Calculated properties

Crystal, Symmetry, System, Functional, Remark, Result
YCuTl5, P4/mmm, -, HSEsol, without LO-TO splitting, top zone-centre optical mode 138 cm-1
Al4AsSbBi2, P2/m, -, r²SCAN, -, cell volume per atom 23 Å^3/atom
ordered Mo0.5W0.5Au5, "C2/m, #12", -, PBEsol+DMFT, -, largest local d moment surviving at long times in the paramagnet 2.293 μ_B; max. d-shell μ_inst 2.846 μ_B
manganese metastannate (MnSnO3), "R-3, #148", with the lattice vectors of MgSnO3, LDA, -, DOS near E_F (about ±0.2 eV) 0.314 states/eV per atom; spin polarization P close to the Fermi level 99.97 %; maximum site-projected spin moment 4.392 μ_B
AgBaGe, "P-6m2, #187", -, OFR2, -, cell volume per atom 28 Å^3/atom
KNaAl2Si2, P4mm, -, LAK, doubtful: it includes the strain energy of another functional's geometry, formation energy from the elements -0.1 eV per atom
ZnSnTe2, "R3m, #160", external pressure of 1 GPa, r²SCAN+rVV10, -, theoretical E_g (direct) 0.579 eV
YSc5N6, "Pmmm, #47", -, GGA-PBEsol, -, theoretical band gap E_g 0.0 eV
PbAgF6, "P-1, #2", -, MACE-MPA-0 (machine-learned potential), without LO-TO splitting, top zone-centre optical mode 459 cm-1
CaZnP, C2/m, -, HSE06, without LO-TO splitting, top zone-centre optical mode 285 cm-1
ScInAl2N4, C2/m, -1% biaxial strain in the (001) plane, HSE06, -, theoretical band gap E_g 3.2 eV
Sn2CrTiO8, "Immm, #71", -, HSE06, -, theoretical band gap E_g 2.0 eV
Rb2PbCd2Se4, C2/m, "+3% uniaxial strain along [010], other dimensions held", GGA-PBEsol, -, lowest zone-center optical phonon frequency (negative if imaginary) 34.45 cm-1; direction-averaged optical dielectric constant 6.466; zero-frequency electronic refractive index (directional average) 2.543
CdScNaH6, "P-6, #174", -, HSE06, without LO-TO splitting, top zone-centre optical mode 1394 cm-1
BiScK2Te4, "P2/m, #10", -, GGA-PBEsol, doubtful, electron effective mass 0.71 mₑ
YScCu2Ga2, P-3m1, -, HSEsol, -, theoretical band gap E_g 0.0 eV
PtAg, "P4/nmm, #129", 2/2 superlattice, r²SCAN, -, cell volume per atom 16 Å^3/atom
CdHgZn2Te4, Amm2, -, r²SCAN, -, "lowest zone-center optical phonon frequency (negative if imaginary) 23.55 cm-1; lattice thermal conductivity at 300 K, averaged over x, y and z 2.460 W/(m K); isotropic average of the lattice thermal conductivity tensor at 300 K in the absence of isotopic disorder 2.493 W/(m K)"
NiCaGeH, "P4/nmm, #129", -, r²SCAN, -, electron-phonon resistivity at 300 K 26 μΩ·cm
SnLaP2, "P4/mmm, #123", -, GGA-PBEsol, doubtful, DOS near E_F (about ±0.4 eV) 0.460 states/eV per atom
YCaS2, "P63/mmc, #194", -, HSE06, -, theoretical band gap E_g 0.0 eV
Ca2SrBa3F6, "C2/m, #12", -, SevenNet-l3i5 (machine-learned potential), doubtful: it relaxed to a cell whose proportions differ from the given one's by over 8%, Θ_D (elastic) 190.3 K
C54 Al2Ru, -, -1% equibiaxial strain in (001), HSE06, -, cell volume per atom 13 Å^3/atom
CrB-type tantalum monoboride, -, +0.75% strain applied along the [001] axis, optB88-vdW, -, DOS near E_F (about ±0.2 eV) 0.215 states/eV per atom; ⟨v_F⟩ 6.314 10⁵ m/s; E_strain 0.832 meV/atom; uniaxial stress σ (positive in tension) 3.325 GPa